DFT results

## carborundum (SiC) (space group F-43m), hexagonal stacking band of 4 layers on (111), interface pair recurring every 55 Å
HSE06 on r²SCAN geometries results
remark: not checked against measurements
computed band gap without the fault: 2.226 eV